| compound | symmetry | system | functional | remark | result |
|---|---|---|---|---|---|
| La3Zn2Ga | P4/mmm, #123 | - | r2SCAN+SOC | - | atomic volume 26.6 A^3/atom |
| ZnHgSe2 | Cm, #8 | ε = +2% along [001], all other strain components zero | DFT-PBEsol | without LO-TO splitting | highest optical phonon frequency at Γ 200 cm⁻¹ |
| SnSi4Ge2C | Cm | -3% biaxial strain in the (001) plane | DFT (LDA) | - | direction-averaged in-plane stress σ_ip (positive for tension) -5.256 GPa |
| AcHgO6I | P312, #149 | - | hybrid DFT (HSE06) | - | calculated E_g 3.10 eV |
| FrKI2 | R-3m, #166 | -3% (0001) biaxial strain | DD-r2SCANH | - | calculated minimum direct band gap 6.103 eV |
| Sc3FeO | Pm-3m, #221 | - | PET-OMat-S (machine-learned potential) | - | atomic volume 17.4 A^3/atom |
| TiSiO4 | C222_1, #20 | - | DFT-PBEsol | - | lowest optical-branch frequency at the BZ center (negative for an imaginary mode) 20.04 cm⁻¹; one-third of the trace of the high-frequency dielectric tensor 2.598; zero-frequency electronic refractive index (directional average) 1.612 |
| Mg2SiGeAs4 | I-4, #82 | - | DFT-PBEsol | - | enthalpy of formation -0.26 eV/atom |